DFT results

α-cristobalite SiO2(101) with 4.9 single silanols per nm², reaction O-Hf(C5H5)2Me* + H2O → O-Hf(C5H5)2(OH)* + CH4 (co-reactant's ligand exchange; following O-H* + HfCp2Me2 → O-Hf(C5H5)2Me* + CH4; the grafted Hf is bonded to one O of the surface), 1.63 nm² cell
functional: transition-state theory on r²SCAN+rVV10
remark: this method missed its lab check on barriers; the saddle may be that of another motion
log10(rate/s⁻¹) per free site from the gas at 1 Torr, 100 °C: -3.2
log10(rate/s⁻¹) per free site from the gas at 1 Torr, 200 °C: -2.1
log10(rate/s⁻¹) per free site from the gas at 1 Torr, 300 °C: -1.4
log10(rate/s⁻¹) per free site from the gas at 1 Torr, 400 °C: -0.9
log10 of the rate constant in s⁻¹ from the adsorbed state at 100 °C: -0.4
log10 of the rate constant in s⁻¹ from the adsorbed state at 200 °C: 2.4

a-InGaO (In:Ga = 1:1), O atom (bonded to 2 In and 1 Ga; 2.74 Å from the defect) at an O vacancy (charge +2; the missing O was bonded to 1 In and 2 Ga; nearest metals Ga at 1.8 Å, Ga at 2.3 Å, In at 2.5 Å, In at 3.1 Å and In at 3.4 Å)
functional: LAK on r²SCAN geometries
remark: such values missed their lab check; a learned potential made the glass
electric quadrupole coupling constant C_Q of the O-17 nucleus: 4.56 MHz

InF3(01-12), ligand transfer F* + Al(C2H5)3 → C2H5* + AlF(C2H5)2, which hands C2H5 to a top In atom (originally bonded to 6 F), 1.17 nm² cell
functional: ωB97M-V//r²SCAN+rVV10
remark: r2SCAN+rVV10 missed its lab check on barriers; a lower path may exist; the saddle may be that of another motion
energy barrier from the adsorbed state: 0.52 eV
energy of the transition state relative to the isolated reactants: -1.73 eV
energy barrier of the back reaction from the adsorbed products: 0.48 eV

2H-AlN, O substituting for N paired with Ca substituting for Al, charge +1, spin 1/2, about C1 symmetry, nucleus: Al with 4 N at 1.85 to 1.90 Å, 1.9 Å from the atom with the most spin
functional: DD-PBE0 on HSE06 geometries
remark: the isotropic part lacks core polarization
isotropic ²⁷Al HFCC: -27.8 MHz
b(²⁷Al) = (A_∥ − A_iso)/2: 0.87 MHz

a-Si3N4 with F and NH after structural rearrangement, one impact of a neutral 15 eV Ar atom, incident along the normal, aimed at a point 0.1 Å from the highest Si atom, on a line that passes 0.69 Å from F 0.6 Å above the top and 0.10 Å from Si 0.8 Å below the top, slab at 0 K, depths below the host's highest atom, negative above it
functional: r²SCAN molecular dynamics
remark: one trajectory, not a mean; a learned potential made the glass
projectile KE after 1.3 fs: 15.01 eV
projectile KE after 8.8 fs: 14.88 eV
projectile KE after 16.3 fs: 13.42 eV
projectile KE after 23.8 fs: 7.86 eV
projectile KE after 25.3 fs: 6.69 eV
projectile KE after 38.8 fs: 3.44 eV

sinoite (Si2N2O), antisite O on the N sublattice paired with antisite N on the O sublattice, charge -1, spin 1/2, about C1 symmetry, nucleus: N with 2 Si at 1.61 to 1.62 Å, part of the defect, 4.41 Å from the atom with the most spin
functional: HSE06
remark: this charge is never the stable one
smallest-magnitude principal value of the ¹⁴N hyperfine tensor: -0.09 MHz
¹⁴N HFC principal value A_ii (second largest in magnitude): -0.10 MHz
largest-magnitude principal value of the ¹⁴N hyperfine tensor: 0.31 MHz
core-polarization contribution to the ¹⁴N isotropic hyperfine coupling constant: -0.09 MHz

the reaction Hf(N(CH3)2)3(NH2)* → Hf(N(CH3)2)3(NH)* + H* on Hf/N-terminated HfN(100)
functional: optB88-vdW//rev-vdW-DF2
remark: this method puts whole depositions too far uphill
reaction energy at infinite separation of the adsorbed species: -0.55 eV

reaction Ir(CH2CHCHCH2)(Cp)* → Ir(Cp)* + CH2CHCHCH2* on Ir(100)
functional: r²SCAN+rVV10//rev-vdW-DF2
remark: this method puts whole depositions too far uphill
reaction energy at infinite separation of the adsorbed species: -4.58 eV